DFT results

Crystal & System & Functional & Remark & Stable charge across the gap of amorphous InGa3Zn2O8 [e] \\
\hline
Zn_Al defect near the interface between amorphous Al$_2$O$_3$ and the amorphous InGa$_3$Zn$_2$O$_8$ beneath it & 4.8 Å into the amorphous Al2O3 from interface 2, at a site bonded to 5 O & TASK & one site in one model; shallow levels aren't counted; a stable charge may be missing & -1 \\